First-principles data

RPBE-D3//r²SCAN+rVV10 run on SiHCl3 adsorbed on Si(100)-(2×1), with one H on each dimer atom, coverage 0.85 per nm², intact (remark: not checked against measurements) finished: adsorption energy, defined as E(adsorbate/surface) − E(surface) − E(free adsorbate) = -0.30 eV
rev-vdW-DF2 run on Si₂Cl₆ adsorbed on the bare (0001) facet of Co, associative (non-dissociative) adsorption at 1.19 nm⁻² (remark: the same calculation in r2SCAN+rVV10 missed its lab check; at best metastable, as a reacted form is lower in r2SCAN+rVV10) finished: adsorption energy, defined as E(adsorbate/surface) − E(surface) − E(free adsorbate) = -0.56 eV
HSE06-D3//r²SCAN+rVV10 run on MeNH2 adsorbed on α-cristobalite SiO2(101) with 4.9 single silanols per nm², associative (non-dissociative) adsorption at 0.61 nm⁻² (remark: the same calculation in r2SCAN+rVV10 missed its lab check) finished: adsorption energy, defined as E(adsorbate/surface) − E(surface) − E(free adsorbate) = -0.86 eV
HSE06-D3//r²SCAN+rVV10 run on EtOH adsorbed on hydroxylated monoclinic HfO2(-111), with 2.3 terminal OH and 2.3 bridging OH per nm², associative (non-dissociative) adsorption at 0.76 nm⁻² (remark: not checked against measurements) finished: adsorption energy, defined as E(adsorbate/surface) − E(surface) − E(free adsorbate) = -1.44 eV
r²SCAN+rVV10 run on SiH₃ on the Ru(0001) surface covered by one monolayer of H occupying fcc threefold hollows, associative (non-dissociative) adsorption at 0.99 nm⁻² (remark: not checked against measurements; a bond of the surface opens) finished: adsorption energy, defined as E(adsorbate/surface) − E(surface) − E(free adsorbate) = -1.95 eV
RPBE-D3//r²SCAN+rVV10 run on pyridine adsorbed on bare InP(110), associative (non-dissociative) adsorption at 0.68 nm⁻² (remark: the same calculation in r2SCAN+rVV10 missed its lab check) finished: adsorption energy, defined as E(adsorbate/surface) − E(surface) − E(free adsorbate) = -1.01 eV
HSE06-D3//r²SCAN+rVV10 run on SiH₃(ads) on Si₀.₅Ge₀.₅(100)-(2×1)-H, with two H per dimer, one on each atom, associative (non-dissociative) adsorption at 0.82 nm⁻² (remark: not checked against measurements; one random arrangement of the alloy; at best metastable, as a reacted form is lower in r2SCAN+rVV10; a bond of the surface opens) finished: adsorption energy, defined as E(adsorbate/surface) − E(surface) − E(free adsorbate) = -1.08 eV
HSE06-D3//r²SCAN+rVV10 run on Ru(EtCp)2 adsorbed on a free monolayer of MoS2, associative (non-dissociative) adsorption at 0.72 nm⁻² (remark: not checked against measurements) finished: adsorption energy, defined as E(adsorbate/surface) − E(surface) − E(free adsorbate) = -1.04 eV